First-principles data

## Ti3Sn (space group Pmmn)
r²SCAN results
intraband plasma frequency: 1.89 eV
Fermi-surface rms average of vF: 2.20 ×10⁵ m/s
bulk resistivity × electron mean free path: 32.4 ×10⁻¹⁶ Ω m²
lowest Drude plasma frequency: 1.48 eV
maximum plasma frequency: 2.11 eV
resistivity–mean free path product along the best axis: 23.9 ×10⁻¹⁶ Ω m²

## EuCd (space group Pm-3m)
r2SCAN+U results
mean Eu spin moment together with the spin it induces in its surroundings: 7.33 μ_B